Simulation summary

## layered hexagonal AlN co-doped with 16.7 cat% Ca and 16.7 cat% Ti, held flat, on a wurtzite-phase (0001) template at -3% epitaxial strain, single quasirandom Al<sub>32</sub>Ca<sub>8</sub>Ti<sub>8</sub>N<sub>48</sub> supercell
DFT (r2SCAN) results
remark: not checked against measurements
energy relative to the wz film: 535.9 meV per formula unit

## zinc-blende InP [F-43m], Cd on In's site next to Sn on In's site, charge 0, atom: P with 1 Sn at 2.50 Å, 2 In at 2.57 Å and 1 Cd at 2.58 Å, 2.5 Å from the defect
r2SCAN ΔSCF results
remark: such values missed their lab check, which had only other elements; one k-point can split like atoms by about 0.3 eV
P 2p XPS chemical shift relative to the defect-free host: 0.13 eV
initial-state contribution to the P 2p core-level shift relative to the perfect crystal: 0.13 eV
ΔE<sub>B</sub>(P 2p) due to final-state effects (vs. the pristine host): 0.00 eV

## Si<sub>4</sub>O<sub>5</sub>N<sub>2</sub> film on the Si(001) substrate, N atom (bonded to 3 Si at 1.74 to 1.87 Å; 2.6 Å from the defect's centre; 1.9 Å into the amorphous Si4O5N2 from the interface) at a Si dangling bond (backed by three Si, a centre of the Pb family) with added OH (charge 0; 0.7 Å into the Si from the interface) in a stack
PBEsol ΔSCF on HSE06 geometries results
remark: atoms' shifts narrowly missed their lab check; one small model of the interface
N 1s binding energy shift with respect to the same atom without the defect: 0.19 eV
N 1s binding-energy shift excluding final-state screening, vs. the same atom with no defect: 0.28 eV
final-state contribution to the N 1s core-level shift relative to the same atom without the defect: -0.09 eV

## β-Si<sub>3</sub>N<sub>4</sub>(0001) with respective NH<sub>2</sub> and NH surface densities of 6.0 and 6.0 nm⁻², reaction N-H* + SnMe4 → N-SnMe3* + CH4 (first ligand exchange), simulation cell of area 1.50 nm²
r2SCAN+rVV10 results
E<sub>HOMO</sub> (slab, vs. vacuum, before reaction): -4.24 eV
slab LUMO energy relative to vacuum before the reaction step: -0.54 eV
Δμ<sub>⊥</sub> per cell (TS minus unreacted surface, positive toward vacuum): -0.34 e Å

## bixbyite indium sesquioxide, Cd<sub>In</sub>, indium site of C2 point symmetry, charge q = -1, scattering from mobile carriers omitted, [defect] = 1 × 10²⁶ m⁻³
r2SCAN + T-matrix and Boltzmann transport results
remark: this method missed its lab check on dopants that give free carriers; the defect's scattering is probably a little low
average inverse relaxation time for phonon-defect scattering at 0.5 THz (force-constant change ΔK only): 0.0043 ns⁻¹
average inverse relaxation time for phonon-defect scattering at 1 THz (force-constant change ΔK only): 0.074 ns⁻¹
average inverse relaxation time for phonon-defect scattering at 1.5 THz (force-constant change ΔK only): 0.47 ns⁻¹
average inverse relaxation time for phonon-defect scattering at 2 THz (force-constant change ΔK only): 2.4 ns⁻¹
average inverse relaxation time for phonon-defect scattering at 3 THz (force-constant change ΔK only): 22 ns⁻¹
average inverse relaxation time for phonon-defect scattering at 4 THz (force-constant change ΔK only): 23 ns⁻¹

## amorphous Ga-Zn oxide (Ga:Zn = 1:2), Zn atom (bonded to 4 O; 3.36 Å from the defect) at interstitial H (charge -1; as H on metal; nearest metals Ga at 1.7 Å, Zn at 1.7 Å, Ga at 2.6 Å, Zn at 2.9 Å and Zn at 3.3 Å)
DFT (r2SCAN) results
remark: such values missed their lab check; a learned potential made the glass; usually not the lowest form at this charge
electric quadrupole interaction constant C_Q(⁶⁷Zn): 14.8 MHz
electric field gradient asymmetry parameter: 0.73

## In-Ga-Zn oxide (amorphous, 1:1:4 metal atomic ratio), H atom (neighbours Zn at 1.63 Å (which has 3 O), Ga at 1.85 Å (4 O); nearest O at 2.50 and 2.60 Å) at an O vacancy with one H 3.8 Å away (charge -1; as H on metal; the missing O was bonded to 1 In, 1 Ga and 2 Zn; the metals nearest to the vacant site are Zn at 1.6 Å, In at 1.6 Å, Zn at 2.1 Å, Zn at 2.4 Å and Ga at 2.9 Å)
DFT (r2SCAN) results
remark: such values missed their lab check, which had only other elements; a learned potential made the glass; it may ionize in a larger cell; metals trap two of the electrons, and in HSE06 such forms are almost never as stable as charge +1
²H quadrupole coupling C_Q (eQV_zz/h): 0.050 MHz
electric field gradient asymmetry parameter: 0.65

## aqueous conversion of [Fe(C9H6NO)(H2O)4]²⁺ (octahedral, sextet, ligand bound by 1 phenolic O and 1 ring N) to [Fe(C9H7NO)(OH)(H2O)4]²⁺ (octahedral, sextet, ligand bound by 1 phenolic O, protonated at ring N), balanced by liquid water; ligand, in any protonation state: 8-hydroxyquinolinate
ωB97M-V/SMD//B3LYP-D4 with 12 explicit outer waters and a learned potential's vibrations results
remark: not checked against measurements; unsure by about 10 kJ/mol; a ligand is largely a radical, so the oxidation state is only formal
Gibbs energy change under standard-state conditions at 25 °C: 18.0 kJ/mol